Calculated properties

Cu2RuSc4Zn in R-3m; HISS; density of states within about 0.4 eV of the Fermi level 0.466 states/eV per atom
MgPd2Zn5 in C2/m; r²SCAN (remark: doubtful); density of states within about 0.4 eV of the Fermi level 0.269 states/eV per atom
HfN8Nb5Ta2 in P1, neutral V_N center (site 1 of 8), 32-atom simulation cell; HSE; density of states within about 0.4 eV of the Fermi level 0.195 states/eV per atom
Al3HfNi4 in R-3m; GGA-PBEsol; density of states within about 0.4 eV of the Fermi level 0.520 states/eV per atom
δ′-NNb in P6_3/mmc, In_Nb center, 1 of 18 replaced; r²SCAN; density of states within about 0.4 eV of the Fermi level 0.257 states/eV per atom
CuMnSnSe4 in Imma, neutral Mn vacancy, 28-atom cell; GGA-PBEsol; density of states within about 0.4 eV of the Fermi level 0.477 states/eV per atom; spin polarisation near the Fermi level -1.87 %; net spin moment of the cell 8.559 μB; largest spin moment on one atom 3.214 μB
Fe2InY2 in P2/m; r2SCAN+rVV10; density of states within about 0.4 eV of the Fermi level 0.807 states/eV per atom
CuHf5Sb3 in P6_3/mcm, neutral Hf_Sb center, 36-atom simulation cell; r²SCAN; density of states within about 0.4 eV of the Fermi level 0.571 states/eV per atom